Calculated properties

InSbTe2 [R-3m], Bi substituting for Te, 7.14% Bi by HSE06 hybrid DFT → calculated E_gap (HOMO-LUMO) 0.000 eV
K2SnHfSe4 [P2/m] by WC → calculated E_gap (HOMO-LUMO) 0.038 eV
In5Al2Sb7 [P1] by vdW-DF-C09 → calculated E_gap (HOMO-LUMO) 0.134 eV
Cu2CdGeSe4 [Pc], Ag substituting for Cd, 1 in 4 by SOGGA → calculated E_gap (HOMO-LUMO) 0.000 eV
Na2YScSe4 [P2/m], neutral Sc vacancy, 32-atom cell by DD-RSH-CAM → calculated E_gap (HOMO-LUMO) 0.000 eV, highest spin moment of any atom 0.361 μB
BaB2VO6 [R-3], mercury substituting for boron, 1 in 8 by HSE06 hybrid DFT → calculated E_gap (HOMO-LUMO) 0.000 eV, net spin magnetic moment per cell 3 μB, highest spin moment of any atom 1.004 μB
Sr2TlInI6 [R3], neutral vacant strontium site (site 1 of 2), 30-atom cell by DFT-LDA → calculated E_gap (HOMO-LUMO) 1.236 eV
ZnFePO5 [P-1], Sb substituting for P, 1 in 4 by HSE06 hybrid DFT → calculated E_gap (HOMO-LUMO) 3.435 eV, net spin magnetic moment per cell 0.000 μB, highest spin moment of any atom 4.124 μB
LiNbO3-type LiTaO3, gallium substituting for tantalum, 12.5% Ga by SOGGA11-X → calculated E_gap (HOMO-LUMO) 3.319 eV, net spin magnetic moment per cell 2 μB, highest spin moment of any atom 0.546 μB
SrMnCr2O8 [P-3], Mo substituting for Cr, 1 in 6 by GGA-PBEsol (remark: not the ground state) → calculated E_gap (HOMO-LUMO) 0.514 eV
CuSiO3 [Pmma], iron substituting for copper, 1 in 8 by r2SCANh (remark: not the ground state) → calculated E_gap (HOMO-LUMO) 1.041 eV, net spin magnetic moment per cell 11 μB, highest spin moment of any atom 3.679 μB
InAlI4 [P2_1/m], neutral vacant iodine site (site 1 of 6), 24-atom cell by rVV10 → calculated E_gap (HOMO-LUMO) 0.553 eV
Cd2Hg2STe3 [Pmm2], neutral interstitial hydrogen, 32-atom cell by GGA-PBEsol → calculated E_gap (HOMO-LUMO) 0.000 eV
In7NP6 [Cm], sulfur substituting for phosphorus (site 3 of 3), 1 in 12 by HSE06 hybrid DFT → calculated E_gap (HOMO-LUMO) 0.000 eV
Y11ScPd2Ni2 [P1], close pair by HSE06 hybrid DFT → calculated E_gap (HOMO-LUMO) 0.000 eV
Ga5Al3P8 [Pm], neutral vacant phosphorus site (site 3 of 8), 32-atom cell by GGA-PBEsol → calculated E_gap (HOMO-LUMO) 0.000 eV
chalcopyrite ZnSnN2 [I-42d], P substituting for N, 1 in 16 by r2SCAN+D3(BJ)-ATM → calculated E_gap (HOMO-LUMO) 0.138 eV
Ta3Zn2N [P4_132], hafnium substituting for tantalum, 1 in 12 by HSE06 hybrid DFT → calculated E_gap (HOMO-LUMO) 0.000 eV
Cd2OS [P3m1] by GGA-PBEsol → calculated E_gap (HOMO-LUMO) 0.000 eV
Pb3SnSe3Te [Amm2], sodium substituting for lead (next to 4 Se and 2 Te), 1 in 12 by GGA-PBEsol → calculated E_gap (HOMO-LUMO) 0.000 eV
In8P3As5 [Cm], lead substituting for indium (site 6 of 6), 1 in 16 by HSE06 hybrid DFT → calculated E_gap (HOMO-LUMO) 0.000 eV
BaCu3O4 [Cmmm], lutetium substituting for barium, 1 in 4 by r2SCAN+D3(BJ) (remark: doubtful: the moment doesn't fit the electron count, so bands are partly filled on this k-mesh) → calculated E_gap (HOMO-LUMO) 0.000 eV
CrAs2 [Pnn2], neutral interstitial hydrogen, 36-atom cell by HSE06 hybrid DFT → calculated E_gap (HOMO-LUMO) 0.000 eV
Ga5Al3As2Sb6 [Pm], neutral vacant antimony site (site 4 of 6), 32-atom cell by HSE06 hybrid DFT → calculated E_gap (HOMO-LUMO) 0.000 eV
Na2AgSbBr6 [R3], neutral sodium self-interstitial, 30-atom cell by HSE06 hybrid DFT → calculated E_gap (HOMO-LUMO) 0.000 eV
Cu2ZnSnS4 [P-42m], neutral Cu vacancy, 32-atom cell by BLYP → calculated E_gap (HOMO-LUMO) 0.000 eV
Na2TlPO4 [I-42m], nitrogen substituting for oxygen, 1 in 16 by DD-RSH-CAM → calculated E_gap (HOMO-LUMO) 3.584 eV, net spin magnetic moment per cell 1 μB, highest spin moment of any atom 0.523 μB
MgSb4Te7 [P-3m1], lead substituting for antimony (site 2 of 2), 1 in 12 by HSE06+D3(BJ) → calculated E_gap (HOMO-LUMO) 0.000 eV
stannite Cu2HgSnSe4 [I-42m], platinum substituting for tin, 1 in 4 by r2SCAN-L → calculated E_gap (HOMO-LUMO) 0.000 eV
L12 Pd3Sn [Pm-3m], molybdenum substituting for tin, 1 in 8 by r2SCAN0 → calculated E_gap (HOMO-LUMO) 0.000 eV, highest spin moment of any atom 1.864 μB
La2W2O9 [P-1], yttrium substituting for tungsten (6-fold site), 1 in 4 by r2SCAN+rVV10 → calculated E_gap (HOMO-LUMO) 1.149 eV
MgCdTe2 [Cm], antimony substituting for cadmium (site 1 of 2), 1 in 12 by GGA-PBEsol → calculated E_gap (HOMO-LUMO) 0.402 eV